{"compound": "the reaction SiCl2N(CH3)2* → SiClN(CH3)2* + Cl* on Co/Si-terminated CoSi2(110)", "method": "r2SCAN+rVV10//rev-vdW-DF2", "remark": "not checked against measurements", "ΔE of reaction with adsorbates at infinite separation [eV]": 0.08}
{"compound": "non-crystalline In–Ga–Zn oxide with [In]:[Ga]:[Zn] = 3:2:1", "system": "O atom (bonded to 2 In, 1 Ga and 1 Zn; to 1 In, 1 Ga and 1 Zn without the defect; 2.43 Å from the defect) at interstitial H (charge -1; as H on metal; nearest metals In at 1.9 Å, In at 1.9 Å, Zn at 2.3 Å, In at 2.7 Å and Ga at 3.3 Å)", "method": "LAK on r2SCAN geometries", "remark": "such values missed their lab check; a learned potential made the glass; usually not the lowest form at this charge", "¹⁷O quadrupole coupling constant (C_Q) [MHz]": -2.33}
{"compound": "AlN", "system": "C-C pair (C_N–C_N), in its lowest form at each charge", "method": "hybrid DFT (HSE06)", "remark": "not checked against measurements", "relaxation volume in charge state 0 [Å3]": 5.4, "slope of the defect formation energy versus biaxial strain in the (001) plane (tensile positive) for charge state 0 [meV/%]": -241, "minimum ∂E_form/∂ε over orientations, uniaxial tension along [100] with lateral relaxation, charge state 0 [meV/%]": -102, "highest slope of formation energy vs. tensile strain among defect orientations, uniaxial stress along [100], charge 0 [meV/%]": -77}
{"compound": "non-crystalline In–Ga–Zn oxide with [In]:[Ga]:[Zn] = 10:1:1", "system": "H that isn't a hydroxyl's at an O vacancy holding one H (charge 0; with one electron trapped on metals)", "method": "DFT (r2SCAN)", "remark": "not checked against measurements; a learned potential made the glass; such forms are almost never the stable ones; most sites may ionize in a larger cell; some sites have a separate and much higher structure than the next lower charge's", "isotropic part of the hydrogen-1 hyperfine tensor averaged over 6 sites [MHz]": 76, "lowest isotropic hyperfine constant of ¹H across 6 sites [MHz]": 14, "maximum isotropic ¹H hyperfine coupling constant over 6 sites [MHz]": 302, "standard deviation (1σ) of the ¹H isotropic hyperfine coupling constant over 6 sites [MHz]": 112}